Computed values

r2SCAN+rVV10 gives a bilayer with Mo0.5W0.5Se2 on top of HfS2 an E_b of 15.6 meV/Å^2, an interlayer separation of 3.43 angstrom and an interfacial dipole shift of -0.0499 eV.